Calculated properties

Calculations on WSe2 in P-62c with optB86b-vdW yield an interlayer sliding barrier of 0.19 meV/Å² and a sliding barrier ΔE_slide (larger value if there are two inequivalent gaps) of 0.19 meV/Å².

Calculations on Y2GeBr2 in R-3m, #166 with r2SCAN+rVV10 yield an interlayer sliding barrier of 1.21 meV/Å².